Q: What does HSE06 give for a Hf monovacancy in ferroelectric orthorhombic HfO2 (net spin 1 μB at charge -3 and 0 μB at charge -4, in a metastable form at charge -4) (remark: one charge is never the lowest (negative U))?
A: The mass-weighted displacement ΔQ between charge states -3 and -4 is 3.72 amu^½ Å and the largest single-atom relaxation between charge states -3 and -4 is 0.27 Å.